First-principles data

DFT (LDA) gives ZrCu2Zn (space group Fm-3m) a density of states within about 0.2 eV of the Fermi level of 0.311 states/eV per atom, a mean Fermi velocity of 5.685 10⁵ m/s, a shear modulus (Hill average) of 49.51 GPa, a Young's modulus (Hill average) of 134.2 GPa, an elastic constant C11 of 195.0 GPa and an elastic constant C12 of 133.7 GPa.

DFT (r2SCAN) predicts that SrThCl6 (space group R-3) (+1.5% [11-20]/[0001] shear strain) (remark: without LO-TO splitting) has a highest zone-center phonon of 302 cm-1.

r2SCAN+D3(BJ)-ATM gives Mg3In2O6 (space group R3m) a formation energy of -2.4 eV/atom.

DFT (r2SCAN) predicts that VTiCN (space group R3m) (at 2.5 GPa) has a change in volume of -0.812 %.